Task: estimate the LDA on r2SCAN+rVV10 geometries result for a free-standing (001) film of 3 cation layers cut from polar orthorhombic (Pca21) ZrO2 (polar axis c, bare, faces named by its polarization as cut) (remark: not checked against measurements; the film left that phase as it relaxed, and what it became depends on the search).
Answer: surface excess energy per unit area relative to the parent crystal, averaged over both sides 1.683 J m-2, E − E(bulk monoclinic P21/c) 974.6 meV per cation and vacuum level on the side the polarization points toward minus that on the opposite side -0.02 eV

Task: estimate the optB88-vdW//rev-vdW-DF2 result for *CH$_{2}$CHCHCH → *CHCHCHCH + *H over Ru(0001) (remark: not checked against measurements).
Answer: reaction energy for separately adsorbed reactants and products -0.28 eV

Task: estimate the transition-state theory on RPBE with PBEsol's prefactor result for the Mo monomer on a monolayer of Ti strained pseudomorphically to Ta(110) (remark: not checked against measurements; the added element's arrangement is assumed).
Answer: adatom hop rate per path along the easy diffusion direction at 25 °C 1.8e+06 s⁻¹, adatom hop rate per path along the easy diffusion direction at 100 °C 3.6e+07 s⁻¹, adatom hop rate per path along the easy diffusion direction at 250 °C 1.1e+09 s⁻¹ and adatom hop rate per path along the easy diffusion direction at 400 °C 7e+09 s⁻¹

Q: What does DFT-PBEsol give for the coincidence interface of Mo(110) with Si-terminated 3C-SiC(111) (6:5 surface unit cells, twist angle 19.5°, in-plane strain in SiC of 2.3% and 0.2%) (remark: not checked against measurements; an idealized interface; its electronic or magnetic state is unsure)?
A: The work of cleavage in Mo, interfacial layer retained at the interface is 6.18 J m-2.

Q: What does TASK on r2SCAN+rVV10 geometries give for 2H-MoS$_{2}$ (P63/mmc) substitutionally doped with phosphorus to 3.7×10²⁰ cm⁻³ (1% of the sulfur sites) (bulk layered structure, periodically repeated neutral impurities, r2SCAN+rVV10 lattice of the pure host, spin-orbit coupling not included) (remark: the same calculation in HSE06 missed its lab check)?
A: The optical mass m$_{opt}$ with the acceptors replaced by host atoms and jellium at the same hole count is 0.753 m0 and the unscreened plasma frequency ħω_p (undoped host, same hole density, compensating jellium) is 0.822 eV.

Q: What does DFT-HSE06 give for As$_{\mathrm{i}}$ in Si (at the energy minimum of the migration path) (remark: the same calculation in r2SCAN missed its lab check)?
A: The lowest principal value of the force dipole tensor at defect charge q = -1, Fermi level at the top of the valence band (positive when it dilates the crystal) is 3.0 eV, the elastic dipole P$_{mid}$ (intermediate eigenvalue, positive for outward expansion of the crystal), charge -1, E$_{F}$ = VBM is 6.0 eV and the highest principal component of the elastic dipole tensor, P$_{max}$ (charge state -1, Fermi level at the valence band maximum, positive for expansion of the host) is 24.0 eV.

Q: What does r2SCAN on r2SCAN+rVV10 geometries give for a C atom (in C2H6Si; bonded to 3 H and Si; one of 2 alike) of the adsorbed product of the step O-H* + O-SiMe2(NMe2)* → (O)2SiMe2* + HNMe2 (earlier: SiMe2(NMe2)2 binds at O-H and loses NMe2 as HNMe2) on hydroxylated α-Al2O3(0001), with 15.3 bridging OH per nm² (coverage 0.73 per nm²) (remark: the product may have lower forms)?
A: The ground-state QTAIM charge of C is -0.68 e, the q$_{Bader}$(C) with the core hole (hole charge included) is -1.38 e, the increase in the adsorbate's Bader electron population with the core hole (an overestimate of the charge transfer) is 0.12 and the initial-state ΔBE(C 1s) range across like atoms (max − min) is 0.08 eV.

Task: estimate the transition-state theory on CCSD(T)//PBE0-D3(BJ) with Lindemann falloff result for the gas-phase reaction SiH3OCH(CH3)2 → CH3C(CH3)O + SiH4 (remark: the same calculation in ωB97M-V missed its lab check on main-group rates).
Answer: log10 of the rate constant in s⁻¹ at 300 °C in 100 Pa of N$_{2}$ -13.9

Task: estimate the r2SCAN + spin-orbit coupling result for CNb$_{2}$Sn MAX phase [P6$_{3}$/mmc, no. 194] (relaxed using the r2SCAN functional).
Answer: G/A (ballistic) across (0001) 0.446 ×10¹⁵ S/m², G/A (ballistic) across (10-10) 0.716 ×10¹⁵ S/m², G/A (ballistic) across (11-20) 0.703 ×10¹⁵ S/m² and G/A (ballistic) across (10-11) 0.709 ×10¹⁵ S/m²

Q: What does optB88-vdW//r2SCAN+rVV10 give for MoCl5 adsorbed on a full inhibitor layer of bis(dimethylamino)dimethylsilane (bound by SiMe2(NMe2)2 + H* → SiC4H12N* + C2H7N; 1.9 per nm²), less one molecule per cell, on disordered RuO$_{2}$ on Ru(0001) with an OH density of 3.8 nm⁻² (ruthenium native-oxide model) (1.57 nm² periodic slab model) (remark: not checked against measurements; includes a rearrangement of the surface; its electronic state is in doubt; one patch of a glass that a learned potential made)?
A: The E$_{ads}$ of the molecule (negative = bound) is -2.98 eV.

Task: estimate the ωB97M-V//r2SCAN+rVV10 result for the reaction O-H* + PH2(tBu) → O-PH(tBu)* + H2 (PH2(tBu) = (tert-butyl)phosphine) on amorphous HfO2 with 6.7 OH per nm² (1.19 nm² cell) (remark: not checked against measurements; one patch of a glass that a learned potential made; other bonds change too; the gaseous product is hardly bound there).
Answer: ΔE$_{rxn}$ (separated reactants → adsorbed products) 0.76 eV

Q: What does RPBE on r2SCAN geometries give for slip by 1/3[2-1-10] on (0001) in Re [P63/mmc] (remark: not checked against measurements)?
A: The unstable stacking fault energy γ$_{usf}$ with relaxation only normal to the slip plane is 1481 mJ/m².

Task: estimate the DFT-r2SCAN result for an ordered alloy with Ca substituting for 1 of 8 Al atoms in AlN [P6$_{3}$mc, no. 186] (wurtzite structure, neutral Al7CaN8 cell of symmetry Cm, in shear on (10-10) along [-12-10], other stresses relaxed) (remark: the cell distorts with no load, and only one orientation of that was followed).
Answer: volumetric strain at a shear strain of 21% -2.2 %, volumetric strain at a shear strain of 21.9% -2.5 %, volumetric strain at a shear strain of 22.8% -2.9 % and volumetric strain at a shear strain of 24.5% -5.3 %

Task: estimate the DFT-PBEsol result for Li-Sc co-doped wurtzite ZnO with 16.7% Li and 16.7% Sc on the cation sites (σ = 0, single SQS configuration, Zn$_{32}$Li$_{8}$Sc$_{8}$O$_{48}$) (remark: not checked against measurements).
Answer: √(C$_{33}$^D/ρ) 5.72 km/s

Task: estimate the PBE0-D3(BJ)//ωB97X-D3(BJ) result for the gas-phase EI fragmentation pathway YCl$_{3}$(NH$_{3}$) + e⁻ → [YCl$_{3}$]⁺ + NH$_{3}$ + 2e⁻ (remark: not checked against measurements).
Answer: thermodynamic threshold (T = 0 K) 11.86 eV

Q: What does rev-vdW-DF2//r2SCAN+rVV10 give for the reaction O(g) → O(surface) on Cu(110) + 5.6 O/nm² (adsorbed on the bare surface) (in-plane supercell area: 0.72 nm2) (remark: r2SCAN+rVV10 missed its lab check; a rebuilt layer, which a real surface needn't reach)?
A: The ΔE$_{r}$ averaged over coverage from 0 to this value is -5.04 eV.

Task: estimate the DFT-r2SCAN result for V$_{\mathrm{O}}$ in N$_{2}$OSi$_{2}$ [Cmc2$_{1}$, no. 36] (N↑ − N↓ equivalent to 0 μB at q = +2 and 1 μB at q = +1) (remark: one charge is never the lowest (negative U); such energies were too low in their lab check).
Answer: E$_{em}$ for electron capture at q = +2 (vertical, if radiative) 2.50 eV and Franck-Condon photoionization energy for hole release from charge +2 3.13 eV

Q: What does DFT-r2SCAN give for GaN [P6$_{3}$mc, no. 186] (B4 structure, uniaxial strain ε$_{zz}$ with z ⊥ (11-20), ε$_{xx}$ = ε$_{yy}$ = 0)?
A: The d(Ga–N) of the most stretched bond at tensile strain ε = 0% is 1.949 Å, the d(Ga–N) of the most stretched bond at tensile strain ε = 1.2% is 1.959 Å, the d(Ga–N) of the most stretched bond at tensile strain ε = 3% is 1.975 Å, the d(Ga–N) of the most stretched bond at tensile strain ε = 6% is 2.005 Å, the d(Ga–N) of the most stretched bond at tensile strain ε = 9% is 2.038 Å and the d(Ga–N) of the most stretched bond at tensile strain ε = 12% is 2.074 Å.

Q: What does ωB97M-V/SMD//B3LYP-D4 with no outer waters and a literature proton hydration energy give for the reaction [CeCl(H2O)7]²⁺ ⇌ [CeCl(OH)(H2O)6]⁺ + H⁺ in aqueous solution (remark: this method missed its lab check; the method's mean absolute error on like measurements is 4.1 log units)?
A: The acid ionization constant (pK_a) at 25 °C is 7.2 and the Δ$_{r}$G° at 25 °C is 41.2 kJ/mol.

Task: estimate the PBEsol (partly with r2SCAN force constants) + T-matrix and Boltzmann transport result for Au$_{\mathrm{Ga}}$ in β-Ga$_{2}$O$_{3}$ (octahedrally coordinated Ga site, q = +2, defect density 1e20 cm⁻³, without phonon-carrier scattering, orientation-averaged) (remark: the same calculation in r2SCAN missed its lab check on dopants that give free carriers; the defect's scattering is probably a little low; probably a little high, from the phonon mesh).
Answer: lattice thermal conductivity reduction at 300 K 16 % and 300 K thermal resistivity rise due to defects 11 m K/kW

Q: What does DFT-PBEsol give for C migration by the interstitial mechanism in rock-salt TiN [Fm-3m] (path: the lowest for long-range travel) (remark: not checked against measurements)?
A: The migration barrier E$_{m}$ is 1.55 eV, the volume of migration, defined as +∂E$_{m}$/∂p is -1.5 Å^3, the biaxial strain sensitivity of the activation energy for migration, (001) plane, tension positive, signed minimum over orientations is 26 meV/%, the strain derivative of the migration barrier for biaxial strain in the (001) plane (tensile positive), maximum over orientations is 52 meV/%, the lowest (signed) strain coefficient of the migration energy among orientations, under uniaxial tension along [100] is 11 meV/% and the highest change in migration barrier per unit tensile strain over all orientations, uniaxial stress along [100] is 33 meV/%.

Q: What does DD-r2SCAN give for the F$_{\mathrm{O}}$–N$_{\mathrm{O}}$ pair in MgO (ground-state structure at each charge state q) (remark: the pair may not be bound; the supercell may bias an open shell's anisotropy; not checked against measurements)?
A: The min. slope of formation energy vs. (001) biaxial tensile strain across orientational variants of the defect, q = +2, E$_{F}$ = VBM is -127 meV/%, the maximum dE_f/dε over defect orientations for biaxial tensile strain in the (001) plane, q = +2, E$_{F}$ at the VBM is -105 meV/%, the rate of change of the formation energy with uniaxial-stress tensile strain along [110], q = +2, Fermi energy at the valence band edge, lowest value over orientations is -77 meV/% and the max. dE_f/dε over orientations (uniaxial stress ∥ [110], tensile ε > 0, q = +2, E$_{F}$ = E$_{VBM}$) is -22 meV/%.

Task: estimate the RPBE on r2SCAN geometries result for Rh_Ti substitutional defect in amorphous Ti$_{42}$C$_{17}$N$_{41}$ (site-averaged) (remark: not checked against measurements; a learned potential made the glass).
Answer: substitution energy relative to bulk Rh and bulk Ti 3.29 eV

Q: What does DFT-r2SCAN give for an unsupported 2.32-nm-thick nanosheet with (110) faces, made of AlRu [Pm-3m, no. 221] (11-layer slab at 300 K, current in the [001] direction) (remark: not checked against measurements; magnetic here, unlike the bulk, perhaps spuriously; functionals differ widely on its moments)?
A: The conductance per unit width in the ballistic limit (Fermi energy shifted by -0.2 eV) is 37.5 G₀/nm, the conductance per unit width in the ballistic limit (Fermi energy shifted by -0.1 eV) is 35.9 G₀/nm, the conductance per unit width in the ballistic limit (Fermi energy shifted by +0.1 eV) is 32.6 G₀/nm and the conductance per unit width in the ballistic limit (Fermi energy shifted by +0.2 eV) is 29.0 G₀/nm.

Q: What does rev-vdW-DF2//r2SCAN+rVV10 give for WCl$_{5}$ on 1L h-BN, free-standing (adsorbed as the whole molecule, 0.74 per square nanometre) (remark: not checked against measurements)?
A: The adsorption energy (negative if bound) is -0.42 eV.

Task: estimate the ωB97M-V//ωB97X-D3(BJ) result for the gas-phase dissociation VO2Cl⁺ → VO2 + Cl⁺ (remark: not checked against measurements; the double hybrid and the other functionals disagree).
Answer: energy of dissociation at 0 K 5.90 eV

Q: What does HSE06 on r2SCAN geometries give for a 3C-SiC crystal (F-43m) with 3.0×10²¹ gallium atoms per cubic centimeter incorporated on 6.25% of its silicon sites (neutral dopants in a periodic supercell, undoped r2SCAN lattice parameters, without SOC) (remark: this method missed its lab check)?
A: The optical m* for p-type carriers is 0.710 m0 and the ħω_p is 2.42 eV.

Q: What does LAK on r2SCAN geometries give for an O atom (bonded to 2 In and 1 Ga; 2.44 Å from the defect) at an O vacancy holding two H (charge 0; as two H on metals; the missing O was bonded to 1 In and 2 Ga; nearest metals Ga at 1.8 Å, In at 2.2 Å, Ga at 2.5 Å, Ga at 2.9 Å and Ga at 3.5 Å) in amorphous In-Ga oxide (In:Ga = 3:1) (remark: such values missed their lab check; a learned potential made the glass)?
A: The ¹⁷O C_Q is 4.23 MHz.

Q: What does PBE0-D3(BJ)//ωB97X-D3(BJ) give for dissociative electron attachment to gas-phase RuHF2 yielding H⁻ and RuF2 (remark: not checked against measurements)?
A: The thermodynamic threshold (T = 0 K) is 1.69 eV.

Q: What does r2SCAN-D4//ωB97X-D3(BJ) give for the dissociative (e,2e) reaction of gas-phase MoBr yielding Mo⁺ and atomic Br (remark: not checked against measurements; includes a large, rough spin-orbit shift)?
A: The thermodynamic threshold (T = 0 K) is 10.69 eV.

Q: What does DFT-PBEsol give for vacancies created by randomly removing Al atoms in AlCu [C2/m, no. 12] (c = 12.0/100 per lattice site, or 24% relative to Al sites only) (remark: the lattice partly rebuilt itself on relaxing; a cell changed shape, which a film might not allow; not fully relaxed)?
A: The smallest nearest-neighbour separation between aluminum atoms is 2.59 Å, the minimum interatomic distance r$_{min}$ for Al-Cu pairs is 2.31 Å and the smallest nearest-neighbour separation between copper atoms is 2.33 Å.

Q: What does ωB97M-V//ωB97X-D3(BJ) give for gaseous Rh(MeCp)(C2H4)⁻ (anion of: (ethylene)(methylcyclopentadienyl)rhodium)?
A: The ground-state spin multiplicity (2S + 1) is 2.